Calculated properties

When Si dangling bond with two Si and one O back bonds near the interface of Si(001) with a HfO2/SiO2 stack (0.5 Å into the Si from interface 4, the lower (001) face of Si against SiO2, total charge +1, reaction: Si-H + H on an anion → bare Si + H2) is calculated with DFT-HSE06 (remark: one path at one site in one model; this method missed its lab check), the reverse reaction barrier is 0.58 eV.
When MoF* dissociation to Mo* and F* on the Mo(110) surface is calculated with harmonic transition-state theory on rev-vdW-DF2 (remark: this method missed its lab check on barriers), the log10 of the rate constant of the forward reaction in s⁻¹ at 200 °C is 6.5, the log10 of the rate constant of the forward reaction in s⁻¹ at 300 °C is 7.6, the log10 of the rate constant of the forward reaction in s⁻¹ at 400 °C is 8.3 and the base-10 logarithm of the per-site reverse rate constant in s⁻¹ at 300 °C and unit coverages is 9.4.
When SiF2 on an unpassivated Ge(100) wafer surface, p(2×2) with buckled dimers (non-dissociative adsorption, θ = 0.78 nm⁻²) is calculated with r²SCAN+rVV10, the q_ads (Bader, net) is 0.08 e and the ΔE_vac on adsorption is 0.26 eV.
We ran r²SCAN-D4//ωB97X-D3(BJ) on the gas-phase ligand exchange MoO2Cl2 + AlH(CH3)2 → MoH(O)2Cl + Al(CH3)2Cl (remark: not checked against measurements; the saddle lies below the separated products) and found that its singlet TS enthalpy relative to isolated reactants (T = 298 K) is -78.8 kJ/mol.
We ran RPBE//rev-vdW-DF2 on the splitting of surface-bound CH2 into surface-bound CH and one hydrogen adatom on the (001) face of beta-Mo2N terminated by molybdenum and nitrogen and found that its forward barrier Ea,fwd, referenced to the adsorbed reactant is 0.08 eV.
We ran HSE06 + Boltzmann transport with a constant mean free path on Ge3LaTi [P63/mmc] (r2SCAN lattice parameters and atomic positions) (remark: the same calculation in r2SCAN missed its lab check) and found that its apparent charge-carrier density from the modulus of the mean Hall constant at 295 K is 1.00 ×10²² cm⁻³ and its ratio of Hall mobility to mean free path (in nm) at 295 K is 2.01 cm² V⁻¹ s⁻¹.
When a Si atom (in H3OSi; bonded to 2 H and O, and to O of the surface) of the adsorbed product of the step O-SiH2I* + H2O → O-SiH2(OH)* + HI (earlier: SiH2I2 binds at O-H and loses I as HI) on α-cristobalite SiO2(101) with 4.9 single silanols per nm² (coverage 0.61 per nm²) is calculated with HSE06 ΔSCF on r²SCAN+rVV10 geometries (remark: not checked against measurements; the product may have lower forms), the Si 2p3/2 XPS chemical shift vs. Si bonded to 2 H and 2 I in SiH2I2 vapor is -0.20 eV.
We ran TASK on interstitial H near the interface of SiO2 on Si(001) under 1.5% biaxial compression (on the a-SiO2 side, 5.7 Å from interface 1, bonds: 1 O at charge +1, 1 Si at charge -1) (remark: one site in one model; the same calculation in HSE06 missed its lab check) and found that its defect effective U parameter centered on charge state 0 is -1.26 eV.
When the gas-phase ion-pair formation e⁻ + SiH3(dmp) → SiH2(dmp)⁺ + H⁻ + e⁻ (dmp: 3-dimethylaminopropyl) is calculated with PBE0-D3(BJ)//ωB97X-D3(BJ) (remark: not checked against measurements), the 0 K thermochemical limit for the reaction is 7.30 eV.
When heavily doped Si (Fd-3m) with As substituting for 0.781% of the host atoms (3.9×10²⁰ cm⁻³) (periodically doped with neutral impurities, r2SCAN cell parameters from before doping, excluding SOC) is calculated with DFT-r2SCAN (remark: the same calculation in HSE06 missed its lab check), the EF − E_VBM is 0.921 eV, the m*_opt (electrons) is 0.344 m_e and the intraband plasma frequency is 1.25 eV.
We ran B3LYP-D4/C-PCM on the second transition state in the aqueous cleavage of the Hf-N bond of Hf(OH)3-NH2 (a cluster model of the oxidised surface of a nitride of Hf) by HF2⁻ (3 further explicit waters, etchant at 1 mol/L, a path on which the metal first binds the new group; at this point: Hf-F forms) and found that its Hf(central)–N(leaving) bond length is 2.357 Å, its magnitude of the imaginary vibrational frequency is 79 cm-1, its r(Hf–F, forming) is 3.146 Å and its attack angle relative to the bond to the leaving group is 85 °.
We ran DFT-r2SCAN on an O atom (bonded to 2 In and 1 Ga; 3.46 Å from the defect) at an O vacancy (charge 0; the missing O was bonded to 1 In, 1 Ga and 2 Zn; nearest metals Ga at 1.7 Å, In at 1.9 Å, Zn at 2.4 Å, Zn at 2.9 Å and Zn at 2.9 Å) in amorphous indium gallium zinc oxide with an atomic ratio of In:Ga:Zn = 3:1:2 (remark: such values missed their lab check; a learned potential made the glass; includes a lasting rearrangement of the glass) and found that its ¹⁷O C_Q is 4.59 MHz and its asymmetry parameter η of the electric field gradient tensor is 0.28.
We ran r²SCAN + harmonic transition-state theory on O-vacancy defect near the interface between HfO2 and Si(001) (1.1 Å into the amorphous HfO2 from interface 1, the upper (001) face of Si against HfO2, total charge +1, reaction: H in the O vacancy → the vacancy + H on a nearby anion) (remark: one path at one site in one model; the products have a lower arrangement; only H's modes are counted; no tunnelling; not checked against measurements) and found that its factor by which the reverse reaction is faster with hydrogen than with deuterium at 125 °C is 4.6 and its factor by which the reverse reaction is faster with hydrogen than with deuterium at 400 °C is 2.6.
We ran DFT-PBEsol on Hf0.5Zr0.5O2:Ce (Pca2₁, Ce on 6.25% of cation sites) ((001) layer strained biaxially by +3%, random alloy modelled by a single Hf15Zr15Ce2O64 SQS, no domain walls, long axis as 1 and polarization direction as 3, fluorite taken as the nonpolar reference) (remark: not checked against measurements) and found that its stiffness tensor element c11 is 142 GPa, its stiffness tensor element c22 is 325 GPa, its stiffness tensor element c33 is 315 GPa, its stiffness tensor element c23 is 97 GPa, its stiffness tensor element c13 is 43 GPa and its stiffness tensor element c12 is 27 GPa.
We ran RPBE on Si (elemental silicon) [Fd-3m] ([110] compression with full transverse and shear relaxation) (remark: not checked against measurements) and found that its first-peak true compressive stress of the perfect crystal is 21.5 GPa and its compressive engineering strain at peak stress is 14 %.
When SiMe3(NMe2) adsorbed on a free monolayer of MoS2, with one top S in 16 missing (non-dissociative adsorption, θ = 0.72 nm⁻²) is calculated with r²SCAN+rVV10 (remark: not checked against measurements), the adsorption energy E_ads (negative = exothermic) is -0.61 eV.